Within r2SCAN on HSE06 geometries, interstitial Ni in alpha-Al2O3 in R-3c (charge -1, spin 1/2, about C1 symmetry) (remark: this charge is never the stable one) is found to have a net spin on all the Al atoms of 0.29 electrons, a net spin on all the Ni atoms of 0.20 electrons and a net spin on all the O atoms of 0.51 electrons.

O on N's site next to O on N's site in wurtzite AlN in P63mc (charge +1, spin 1/2, about Cs symmetry) was studied in HSE06 (remark: this charge is never the stable one), where its net spin on all the Al atoms equals 0.58 electrons, its net spin on all the N atoms equals 0.23 electrons and its net spin on all the O atoms equals 0.19 electrons.